DFT results

* La3YBi4 (Cmmm), +2.25% shear strain between [100] and [001]: r²SCAN nearest-neighbor distance averaged over all atoms 3.235 Å, distance from lanthanum to the closest atom in its first coordination shell 3.254 Å, longest La bond length in the first coordination shell 3.382 Å
* RbYLuF$_{7}$ (Amm2), keeping the CsYLuF$_{7}$ lattice: r²SCAN nearest-neighbor distance averaged over all atoms 2.282 Å, ⟨d⟩ from the Rb site to its 10 NNs 3.121 Å
* SrLa$_{2}$S$_{2}$H$_{4}$ (I4/mmm), keeping the SrAc$_{2}$S$_{2}$H$_{4}$ lattice: HSE nearest-neighbor distance averaged over all atoms 2.662 Å, ⟨d⟩ from the La site to its 4 NNs 2.620 Å
* SbAlNP (P222$_{1}$), keeping the GaAlNP lattice: r²SCAN nearest-neighbor distance averaged over all atoms 2.025 Å, ⟨d⟩ from the Sb site to its 4 NNs 2.353 Å
* L12 TaRh$_{3}$, [110], [001] shear strain component = +2.25%: r²SCAN nearest-neighbor distance averaged over all atoms 2.710 Å, distance from tantalum to the closest atom in its first coordination shell 2.710 Å, longest Ta bond length in the first coordination shell 2.754 Å
* Pb5SnS6 (P-3m1), on the lattice of Pb5SnSe6: HSE nearest-neighbor distance averaged over all atoms 3.068 Å, ⟨d⟩ from the S site to its 6 NNs 3.074 Å
* Z phase (NbCrN), [100], [001] shear strain component = +1.5%: r²SCAN nearest-neighbor distance averaged over all atoms 2.074 Å, distance from chromium to the closest atom in its first coordination shell 2.037 Å, longest Cr bond length in the first coordination shell 2.037 Å
* MgO (Fm-3m), +3.6% biaxial strain in the (110) plane, other dimensions held: r²SCAN nearest-neighbor distance averaged over all atoms 2.136 Å, distance from magnesium to the closest atom in its first coordination shell 2.136 Å, longest Mg bond length in the first coordination shell 2.173 Å
* CuIrSiS4 (Imma), on the lattice of CuIrGeS4: r²SCAN nearest-neighbor distance averaged over all atoms 2.336 Å, ⟨d⟩ from the Si site to its 6 NNs 2.365 Å
* CsAcTeSe (R3m), under uniaxial strain of +1% in the [11$\bar{2}$0] direction, other dimensions fixed: r²SCAN nearest-neighbor distance averaged over all atoms 3.355 Å, distance from tellurium to the closest atom in its first coordination shell 3.349 Å, longest Te bond length in the first coordination shell 3.355 Å
* Ca2Hf3O8 (C2/m), +1.5% shear strain between [100] and [010]: r²SCAN nearest-neighbor distance averaged over all atoms 2.103 Å, distance from hafnium to the closest atom in its first coordination shell 2.027 Å, longest Hf bond length in the first coordination shell 2.196 Å
* TiMoS$_{2}$Te$_{2}$ (P3m1), [11$\bar{2}$0], [0001] shear strain component = +3%: r2SCAN+D3(BJ) nearest-neighbor distance averaged over all atoms 2.523 Å, distance from molybdenum to the closest atom in its first coordination shell 2.444 Å, longest Mo bond length in the first coordination shell 2.721 Å